crystal & case & method & remark & result \\
\hline
polar Pca2₁ phase of ZrO$_{2}$ with 6.25 cat.% Sc and compensating vacancies on 1.56% of O sites & (111) thin film, in-plane biaxial strain 0%, one Zr$_{30}$Sc$_{2}$O$_{63}$ quasirandom supercell, homogeneous ferroelectric switching along the polar/spacer layer-exchange path & DFT (LDA) & not checked against measurements & ferroelectric switching energy barrier 33.0 meV per formula unit; energy offset of the reversed-polarization state from the starting state, without dopant migration 14.2 meV per formula unit; spontaneous polarization P$_{s}$ (half the switched charge along c) 51.9 μC/cm² \\
Pca2_1 Hf$_{0.5}$Zr$_{0.5}$O$_{2}$:(Y,Gd) with 3.12% Y and 3.12% Gd on the cation sublattice and 1.56% charge-compensating V_O on the O sublattice & unstressed, one Hf$_{15}$Zr$_{15}$YGdO$_{63}$ SQS, uniform polarization inversion, polar → tetragonal → reversed polar & DFT (LDA) & not checked against measurements & ferroelectric switching energy barrier 41.1 meV per formula unit; energy offset of the reversed-polarization state from the starting state, without dopant migration 17.5 meV per formula unit; spontaneous polarization P$_{s}$ (half the switched charge along c) 51.1 μC/cm² \\
polar orthorhombic (Pca21) Hf0.5Zr0.5O2 with Sc on 6.25% of the cation sites and compensating vacancies on 1.56% of the O sites & (111) film at +2% biaxial strain, one quasi-random Hf15Zr15Sc2O63 cell, uniform polarization reversal with oxygen crossing the cation planes, through Pbcm & HSE06 on r2SCAN+rVV10 geometries & not checked against measurements & ferroelectric switching energy barrier 186.1 meV per formula unit \\
polar Pca2₁ phase of Hf$_{0.5}$Zr$_{0.5}$O$_{2}$ with 9.38 cat.% Ni and compensating vacancies on 4.69% of O sites & unstressed, one Zr$_{15}$Hf$_{14}$Ni$_{3}$O$_{61}$ SQS, uniform polarization inversion, polar → tetragonal → reversed polar & DFT (r2SCAN) & not checked against measurements & ferroelectric switching energy barrier 34.4 meV per formula unit; energy offset of the reversed-polarization state from the starting state, without dopant migration 29.6 meV per formula unit; spontaneous polarization P$_{s}$ (half the switched charge along c) 41.8 μC/cm² \\
polar orthorhombic (Pca21) Hf0.5Zr0.5O2 with Si on 6.25% of the cation sites and uncompensated vacancies on 3.12% of the O sites & stress-free, one quasi-random Hf15Zr15Si2O62 cell, uniform polarization reversal through the tetragonal structure & DFT (r2SCAN) & not checked against measurements; the polar phase is strongly distorted & ferroelectric switching energy barrier 54.1 meV per formula unit; energy offset of the reversed-polarization state from the starting state, without dopant migration 53.9 meV per formula unit; spontaneous polarization P$_{s}$ (half the switched charge along c) 37.2 μC/cm² \\
polar Pca2₁ phase of ZrO$_{2}$ with 12.5 cat.% Fe and compensating vacancies on 3.12% of O sites & zero stress, single Zr$_{28}$Fe$_{4}$O$_{62}$ SQS, homogeneous polarization switching via Pbcm, O ions crossing the cation planes & HSE06 on r2SCAN+rVV10 geometries & not checked against measurements; includes an atom's hop to another site; an electronic state is unsure & ferroelectric switching energy barrier 151.4 meV per formula unit \\
lanthanum-doped wurtzite Al$_{0.75}$Sc$_{0.25}$N (16.7% of cation sites) & (0001) layer, +3% biaxial strain, one quasi-random Al$_{28}$Sc$_{12}$La$_{8}$N$_{48}$ structure, lowest polarization-inversion path found with no constraint on the path, 48 formula units & DFT-PBEsol & not checked against measurements & ferroelectric switching energy barrier 24.4 meV per formula unit \\
polar orthorhombic (Pca21) Hf$_{0.5}$Zr$_{0.5}$O$_{2}$ with Ca on 6.25% of the cation sites and W on 6.25% of the cation sites & zero stress, single Hf$_{14}$Zr$_{14}$Ca$_{2}$W$_{2}$O$_{64}$ SQS, homogeneous polarization switching via Pbcm, O ions crossing the cation planes & DFT (r2SCAN) & not checked against measurements & ferroelectric switching energy barrier 146.9 meV per formula unit; energy offset of the reversed-polarization state from the starting state, without dopant migration 1.6 meV per formula unit; spontaneous polarization P$_{s}$ (half the switched charge along c) 69.3 μC/cm² \\
Pca2_1 HfO$_{2}$:(Al,Ce) with 6.25% Al and 3.12% Ce on the cation sublattice and 1.56% charge-compensating V_O on the O sublattice & at zero stress, one Hf$_{29}$Al$_{2}$CeO$_{63}$ SQS realization, spatially uniform switching, roles of polar and spacer layers exchanged & DFT (r2SCAN) & not checked against measurements; another path to the same state is lower & ferroelectric switching energy barrier 54.4 meV per formula unit \\
polar orthorhombic (Pca21) ZrO$_{2}$ with La on 6.25% of the cation sites and Nb on 6.25% of the cation sites & unstressed, one Zr$_{28}$La$_{2}$Nb$_{2}$O$_{64}$ SQS, uniform polarization inversion, polar → tetragonal → reversed polar & r2SCAN+rVV10 & not checked against measurements; probably an upper bound & ferroelectric switching energy barrier 23.4 meV per formula unit \\
polar orthorhombic (Pca21) Hf0.5Zr0.5O2 with Al on 3.12% of the cation sites, Ga on 3.12% of the cation sites and compensating vacancies on 1.56% of the O sites & stress-free, one quasi-random Hf15Zr15AlGaO63 cell, uniform polarization reversal with oxygen crossing the cation planes, through Pbcm & DFT (LDA) & not checked against measurements & ferroelectric switching energy barrier 133.4 meV per formula unit; energy offset of the reversed-polarization state from the starting state, without dopant migration 7.0 meV per formula unit; spontaneous polarization P$_{s}$ (half the switched charge along c) 70.5 μC/cm² \\
polar Pca2₁ phase of ZrO$_{2}$ with 12.5 cat.% B and compensating vacancies on 3.12% of O sites & zero stress, single Zr$_{28}$B$_{4}$O$_{62}$ SQS, homogeneous polarization switching via Pbcm, O ions crossing the cation planes & DFT (LDA) & not checked against measurements; the polar phase is strongly distorted & ferroelectric switching energy barrier 219.1 meV per formula unit; energy offset of the reversed-polarization state from the starting state, without dopant migration -3.3 meV per formula unit; spontaneous polarization P$_{s}$ (half the switched charge along c) 83.6 μC/cm² \\